DFT results

formula	space group	system	theory	remark	substitution energy E_sub [eV]
MgAu6Ag	P-6m2	Cd at the Au position (site 2 of 2), substituted fraction x = 1/18	r2SCAN	doubtful	-0.10
CaFeIrP2	I-4m2	Sb at the P position, substituted fraction x = 1/10	LDA	doubtful: it includes the strain energy of another functional's geometry	2.86